DFT results

Q: What does DFT (r2SCAN) give for BaYSi$_4$N$_7$ in #186?
A: The F$_{vib}$ including zero-point energy at 50 K is 93 meV/atom, the F$_{vib}$ including zero-point energy at 100 K is 93 meV/atom, the F$_{vib}$ including zero-point energy at 200 K is 87 meV/atom, the F$_{vib}$ including zero-point energy at 298 K is 76 meV/atom, the F$_{vib}$ including zero-point energy at 600 K is 11 meV/atom and the F$_{vib}$ including zero-point energy at 1000 K is -127 meV/atom.

Task: estimate the DFT (r2SCAN) result for RbCd(NO$_2$)$_3$ in #146.
Answer: F$_{vib}$ including zero-point energy at 50 K 82 meV/atom, F$_{vib}$ including zero-point energy at 100 K 78 meV/atom, F$_{vib}$ including zero-point energy at 200 K 63 meV/atom, F$_{vib}$ including zero-point energy at 298 K 39 meV/atom, F$_{vib}$ including zero-point energy at 600 K -67 meV/atom and F$_{vib}$ including zero-point energy at 1000 K -260 meV/atom

Task: estimate the DFT (r2SCAN) result for Sr2MnS3 in Pnma.
Answer: F$_{vib}$ including zero-point energy at 50 K 32 meV/atom, F$_{vib}$ including zero-point energy at 100 K 28 meV/atom, F$_{vib}$ including zero-point energy at 200 K 9 meV/atom, F$_{vib}$ including zero-point energy at 298 K -20 meV/atom, F$_{vib}$ including zero-point energy at 600 K -152 meV/atom and F$_{vib}$ including zero-point energy at 1000 K -388 meV/atom

Task: estimate the DFT (r2SCAN) result for Mn2TiSe4 in Cm.
Answer: F$_{vib}$ including zero-point energy at 50 K 26 meV/atom, F$_{vib}$ including zero-point energy at 100 K 21 meV/atom, F$_{vib}$ including zero-point energy at 200 K 0.0 meV/atom, F$_{vib}$ including zero-point energy at 298 K -33 meV/atom, F$_{vib}$ including zero-point energy at 600 K -178 meV/atom and F$_{vib}$ including zero-point energy at 1000 K -430 meV/atom

Q: What does DFT (r2SCAN) give for Y$_3$AuO$_6$ in #2?
A: The F$_{vib}$ including zero-point energy at 50 K is 60 meV/atom, the F$_{vib}$ including zero-point energy at 100 K is 59 meV/atom, the F$_{vib}$ including zero-point energy at 200 K is 49 meV/atom, the F$_{vib}$ including zero-point energy at 298 K is 31 meV/atom, the F$_{vib}$ including zero-point energy at 600 K is -60 meV/atom and the F$_{vib}$ including zero-point energy at 1000 K is -237 meV/atom.

Q: What does r2SCAN+U give for ScGeMoO6 in P42nm?
A: The F$_{vib}$ including zero-point energy at 50 K is 74 meV/atom, the F$_{vib}$ including zero-point energy at 100 K is 73 meV/atom, the F$_{vib}$ including zero-point energy at 200 K is 67 meV/atom, the F$_{vib}$ including zero-point energy at 298 K is 54 meV/atom, the F$_{vib}$ including zero-point energy at 600 K is -20 meV/atom and the F$_{vib}$ including zero-point energy at 1000 K is -173 meV/atom.

Q: What does DFT (r2SCAN) give for CaCuN in #131?
A: The F$_{vib}$ including zero-point energy at 50 K is 50 meV/atom, the F$_{vib}$ including zero-point energy at 100 K is 48 meV/atom, the F$_{vib}$ including zero-point energy at 200 K is 35 meV/atom, the F$_{vib}$ including zero-point energy at 298 K is 14 meV/atom, the F$_{vib}$ including zero-point energy at 600 K is -93 meV/atom and the F$_{vib}$ including zero-point energy at 1000 K is -291 meV/atom.

Task: estimate the r2SCAN+U result for SrCr2F6 in C2/m.
Answer: F$_{vib}$ including zero-point energy at 50 K 44 meV/atom, F$_{vib}$ including zero-point energy at 100 K 41 meV/atom, F$_{vib}$ including zero-point energy at 200 K 25 meV/atom, F$_{vib}$ including zero-point energy at 298 K 1 meV/atom, F$_{vib}$ including zero-point energy at 600 K -116 meV/atom and F$_{vib}$ including zero-point energy at 1000 K -328 meV/atom

Task: estimate the r2SCAN+rVV10 result for Cd3TeSe2 in Fdd2.
Answer: F$_{vib}$ including zero-point energy at 50 K 20 meV/atom, F$_{vib}$ including zero-point energy at 100 K 12 meV/atom, F$_{vib}$ including zero-point energy at 200 K -18 meV/atom, F$_{vib}$ including zero-point energy at 298 K -58 meV/atom, F$_{vib}$ including zero-point energy at 600 K -228 meV/atom and F$_{vib}$ including zero-point energy at 1000 K -513 meV/atom

Task: estimate the DFT (r2SCAN) result for ScGaTeO$_6$ in #163.
Answer: F$_{vib}$ including zero-point energy at 50 K 75 meV/atom, F$_{vib}$ including zero-point energy at 100 K 74 meV/atom, F$_{vib}$ including zero-point energy at 200 K 68 meV/atom, F$_{vib}$ including zero-point energy at 298 K 55 meV/atom, F$_{vib}$ including zero-point energy at 600 K -20 meV/atom and F$_{vib}$ including zero-point energy at 1000 K -173 meV/atom

Q: What does DFT (r2SCAN) give for wurtzite AlAs in #186?
A: The F$_{vib}$ including zero-point energy at 50 K is 44 meV/atom, the F$_{vib}$ including zero-point energy at 100 K is 42 meV/atom, the F$_{vib}$ including zero-point energy at 200 K is 28 meV/atom, the F$_{vib}$ including zero-point energy at 298 K is 5 meV/atom, the F$_{vib}$ including zero-point energy at 600 K is -107 meV/atom and the F$_{vib}$ including zero-point energy at 1000 K is -312 meV/atom.

Task: estimate the r2SCAN+rVV10 result for rhombohedral Sb$_2$Se$_3$ in #166.
Answer: F$_{vib}$ including zero-point energy at 50 K 18 meV/atom, F$_{vib}$ including zero-point energy at 100 K 11 meV/atom, F$_{vib}$ including zero-point energy at 200 K -19 meV/atom, F$_{vib}$ including zero-point energy at 298 K -60 meV/atom, F$_{vib}$ including zero-point energy at 600 K -230 meV/atom and F$_{vib}$ including zero-point energy at 1000 K -516 meV/atom

Task: estimate the DFT (r2SCAN) result for Tm$_2$ZnS$_4$ in #62.
Answer: F$_{vib}$ including zero-point energy at 50 K 35 meV/atom, F$_{vib}$ including zero-point energy at 100 K 31 meV/atom, F$_{vib}$ including zero-point energy at 200 K 12 meV/atom, F$_{vib}$ including zero-point energy at 298 K -16 meV/atom, F$_{vib}$ including zero-point energy at 600 K -146 meV/atom and F$_{vib}$ including zero-point energy at 1000 K -377 meV/atom

Q: What does DFT (r2SCAN) give for K$_2$C$_2$O$_4$ in #55?
A: The F$_{vib}$ including zero-point energy at 50 K is 93 meV/atom, the F$_{vib}$ including zero-point energy at 100 K is 91 meV/atom, the F$_{vib}$ including zero-point energy at 200 K is 78 meV/atom, the F$_{vib}$ including zero-point energy at 298 K is 58 meV/atom, the F$_{vib}$ including zero-point energy at 600 K is -36 meV/atom and the F$_{vib}$ including zero-point energy at 1000 K is -211 meV/atom.

Task: estimate the DFT (r2SCAN) result for Cu3MnSe2S2 in Cmm2.
Answer: F$_{vib}$ including zero-point energy at 50 K 33 meV/atom, F$_{vib}$ including zero-point energy at 100 K 29 meV/atom, F$_{vib}$ including zero-point energy at 200 K 10 meV/atom, F$_{vib}$ including zero-point energy at 298 K -19 meV/atom, F$_{vib}$ including zero-point energy at 600 K -152 meV/atom and F$_{vib}$ including zero-point energy at 1000 K -387 meV/atom

Task: estimate the DFT (r2SCAN) result for C-type Ho$_2$O$_3$.
Answer: F$_{vib}$ including zero-point energy at 50 K 57 meV/atom, F$_{vib}$ including zero-point energy at 100 K 55 meV/atom, F$_{vib}$ including zero-point energy at 200 K 45 meV/atom, F$_{vib}$ including zero-point energy at 298 K 26 meV/atom, F$_{vib}$ including zero-point energy at 600 K -69 meV/atom and F$_{vib}$ including zero-point energy at 1000 K -253 meV/atom